With HSE06, we obtain for a vanadium dopant on a Si site adjacent to an As dopant on a Si site in 4H-SiC (4H polytype, charge 0, spin 1, on the hexagonal site of Si and the quasi-cubic site of Si, about Cs symmetry, nucleus: V with 4 C at 2.01 to 2.07 Å, part of the defect and with the most spin) (remark: transition-metal guests' couplings missed their lab check; the orbital term is left out, and may be large) an A(⁵¹V) principal value (smallest in magnitude) of -42.1 MHz, an intermediate-magnitude principal value of the ⁵¹V hyperfine tensor of -85.5 MHz, a strongest principal component of the vanadium-51 hyperfine coupling of -88.1 MHz and a core-polarization contribution to the isotropic ⁵¹V hyperfine coupling constant of -231 MHz.